According to r2SCAN, a neutral tellurium self-interstitial in Cd6SSe2Te3 (Pmm2) (simulation box of 24 atoms) has a calculated widest gap in the density of states around EF of 0.852 eV and a calculated ε(lowest unoccupied) − ε(highest occupied) of 0.852 eV.
According to r2SCAN, an iodine-on-astatine substitution in FrAt (Pm-3m) (1 out of 16) has a calculated widest gap in the density of states around EF of 3.206 eV and a calculated ε(lowest unoccupied) − ε(highest occupied) of 3.206 eV.
At the HSE06 level, melilite-type FeBa2Ge2O7 (remark: doubtful) shows a calculated widest gap in the density of states around EF of 2.281 eV.
According to r2SCAN+SOC, Tl5Nb2S4Br9 (C2/m) has a calculated widest gap in the density of states around EF of 1.919 eV and a calculated ε(lowest unoccupied) − ε(highest occupied) of 1.919 eV.
According to HSE06, a zinc-on-aluminum substitution in AlBiB2O6 (C2) (1 out of 4) has a calculated widest gap in the density of states around EF of 4.630 eV, a calculated ε(lowest unoccupied) − ε(highest occupied) of 0.763 eV, a total magnetization of the cell of 1 μB and a maximum local spin moment of 0.230 μB.
According to vdW-DF-cx, spinel Rh2CdO4 has a calculated widest gap in the density of states around EF of 0.777 eV and a calculated ε(lowest unoccupied) − ε(highest occupied) of 0.777 eV.
At the HISS level, FeScLa2O6 (P-1) (remark: not the ground state; doubtful) shows a calculated widest gap in the density of states around EF of 4.363 eV.
At the r2SCAN level, a phosphorus-on-nitrogen substitution (site 2 of 6) in InSc3Y2N6 (P3m1) (1 out of 18) shows a calculated widest gap in the density of states around EF of 0.600 eV and a calculated ε(lowest unoccupied) − ε(highest occupied) of 0.600 eV.
According to HSE06, a fluorine-on-oxygen substitution (next to 1 Cu and 1 Mo) in MoCuO4-III (1 out of 16) (remark: not the ground state; doubtful) has a calculated widest gap in the density of states around EF of 1.819 eV.
According to EV93, a magnesium-on-sodium substitution in Cu2NaK3As2 (Pm) (1 out of 4) has a calculated widest gap in the density of states around EF of 1.059 eV and a calculated ε(lowest unoccupied) − ε(highest occupied) of 0.000 eV.
According to r2SCANh, Cu2AgPS4 (I-42m) has a calculated widest gap in the density of states around EF of 2.372 eV and a calculated ε(lowest unoccupied) − ε(highest occupied) of 2.372 eV.
According to rVV10, a chlorine-on-sulfur substitution (next to 3 Hf) in Sn2HfS2Se4 (P3m1) (1 out of 8) (remark: doubtful) has a calculated widest gap in the density of states around EF of 0.230 eV.
According to HSE06, an antimony-on-selenium substitution in ordered Mg0.5Cd0.5Se (P-4m2) (1 out of 16) has a calculated widest gap in the density of states around EF of 0.820 eV, a calculated ε(lowest unoccupied) − ε(highest occupied) of 0.776 eV, a total magnetization of the cell of 1 μB and a maximum local spin moment of 0.357 μB.
At the r2SCAN+rVV10 level, Co2BaP2O8 (R-3) (remark: doubtful: the cells may differ in a second way, such as a distortion that only some of them made, so their differences needn't come from the stated change) shows a calculated widest gap in the density of states around EF of 1.802 eV.
According to HSE06, a neutral germanium self-interstitial in FeAg2GeSe4 (Pmn21) (simulation box of 32 atoms) has a calculated widest gap in the density of states around EF of 0.238 eV and a calculated ε(lowest unoccupied) − ε(highest occupied) of 0.000 eV.
At the HSE06 level, neutral interstitial copper in TlLa2NaTe4 (P2/m) (simulation box of 32 atoms) shows a calculated widest gap in the density of states around EF of 1.274 eV and a calculated ε(lowest unoccupied) − ε(highest occupied) of 0.000 eV.